Simulation summary

Crystal  Symmetry  Functional  Result
O8 Pu1 Th3  R3̄m, rhombohedral  r²SCAN+U  avg. Bader charge (Th) 2.77 e; avg. Bader charge (Pu) 2.52 e; avg. Bader charge (O) -1.35 e
Mn4 Nb1 Pt1  F4̄3m, cubic  DFT (r2SCAN)  avg. Bader charge (Nb) 1.07 e; avg. Bader charge (Mn) 0.07 e; avg. Bader charge (Pt) -1.35 e
Cs1 H1 O1  Pnma, orthorhombic  DFT (r2SCAN)  avg. Bader charge (Cs) 0.84 e; avg. Bader charge (O) -1.36 e; avg. Bader charge (H) 0.52 e
Eu5 H1 Sn3  I4/mcm, tetragonal  DFT (r2SCAN)  avg. Bader charge (Eu) 1.24 e; avg. Bader charge (Sn) -1.80 e; avg. Bader charge (H) -0.78 e
B1 C2 F2 Li1 O4  Cmcm, orthorhombic  DFT (r2SCAN)  avg. Bader charge (Li) 0.93 e; avg. Bader charge (B) 2.47 e; avg. Bader charge (C) 1.75 e; avg. Bader charge (O) -1.30 e; avg. Bader charge (F) -0.86 e
Ba1 Mg2 Pd3  P6/mmm, hexagonal  DFT (r2SCAN)  avg. Bader charge (Ba) 1.19 e; avg. Bader charge (Mg) 1.48 e; avg. Bader charge (Pd) -1.38 e
Mn2Pd8S  Immm  DFT (r2SCAN)  avg. Bader charge (Mn) 0.96 e; avg. Bader charge (Pd) -0.20 e; avg. Bader charge (S) -0.32 e
Ac1 Ba1 Br6 Cs1  P3̄1c, trigonal  r²SCAN+rVV10  avg. Bader charge (Cs) 0.87 e; avg. Bader charge (Ba) 1.57 e; avg. Bader charge (Ac) 2.17 e; avg. Bader charge (Br) -0.77 e
As1 Na1 Ni1 O4  R3̄, rhombohedral  r²SCAN+U  avg. Bader charge (Na) 0.91 e; avg. Bader charge (Ni) 1.38 e; avg. Bader charge (As) 2.79 e; avg. Bader charge (O) -1.27 e
FeCrF6  R-3  r²SCAN+U  avg. Bader charge (Fe) 2.18 e; avg. Bader charge (Cr) 2.11 e; avg. Bader charge (F) -0.72 e
SrCuCrTe3  Cmcm  r²SCAN+rVV10  avg. Bader charge (Sr) 1.47 e; avg. Bader charge (Cu) 0.15 e; avg. Bader charge (Cr) 1.04 e; avg. Bader charge (Te) -0.89 e
Mg2RuGa6  P-3m1  DFT (r2SCAN)  avg. Bader charge (Mg) 1.60 e; avg. Bader charge (Ru) -1.60 e; avg. Bader charge (Ga) -0.27 e